Formula  Space group  Functional  Result
AgSn2Bi  R-3m  r2SCAN+rVV10  maximum ρλ over the transport axes 9.78 ×10⁻¹⁶ Ω m²
La₆Zn₅Ge  Cmmm  r2SCAN  maximum ρλ over the transport axes 27.4 ×10⁻¹⁶ Ω m²
YPd2O4  I41/a  r2SCAN  maximum ρλ over the transport axes 771 ×10⁻¹⁶ Ω m²
Hf₂ZrNiPd₃As₄  Pm  r2SCAN  maximum ρλ over the transport axes 310 ×10⁻¹⁶ Ω m²
TaPdPtCu  I4̄m2  r2SCAN  maximum ρλ over the transport axes 34.1 ×10⁻¹⁶ Ω m²
EuBi₂  Cmcm  r2SCAN+rVV10  maximum ρλ over the transport axes 115 ×10⁻¹⁶ Ω m²
Rh₂GaB₂  I4/mmm  r2SCAN  maximum ρλ over the transport axes 38.1 ×10⁻¹⁶ Ω m²
TiSnSe₄  C2/m  r2SCAN+rVV10  maximum ρλ over the transport axes 78.6 ×10⁻¹⁶ Ω m²
Ca₂Sn₂As₃  C2/m  r2SCAN+rVV10  maximum ρλ over the transport axes 119 ×10⁻¹⁶ Ω m²
RhIrGa₂  P4/mmm  r2SCAN  maximum ρλ over the transport axes 15.4 ×10⁻¹⁶ Ω m²
Ba₈P₅Se  I4̄  r2SCAN+rVV10  maximum ρλ over the transport axes 73.9 ×10⁻¹⁶ Ω m²; spin polarization of the current -36 %
Y2CuAg  P4/mmm  r2SCAN  maximum ρλ over the transport axes 12.8 ×10⁻¹⁶ Ω m²
ordered W₀.₅Mo₀.₅  C2/m  r2SCAN  maximum ρλ over the transport axes 8.30 ×10⁻¹⁶ Ω m²
WMnCoIr  Pmmm  r2SCAN  maximum ρλ over the transport axes 13.0 ×10⁻¹⁶ Ω m²; spin polarization of the current -10 %
Ta₆W₅Ge  Immm  r2SCAN  maximum ρλ over the transport axes 16.2 ×10⁻¹⁶ Ω m²
La₃Ni₂Ag₄  C2/m  r2SCAN  maximum ρλ over the transport axes 22.1 ×10⁻¹⁶ Ω m²